Computed values

F-decorated V_O near the interface between amorphous Al2O3 and the (-201) face of β-Ga2O3, a-Al2O3 side of interface 1, d = 1.4 Å / r²SCAN (remark: one site in one model; not checked against measurements) / binding energy (positive if bound) relative to interstitial F 5.2 Å into the amorphous Al2O3 (Fermi level at the CBM of β-Ga2O3) 3.71 eV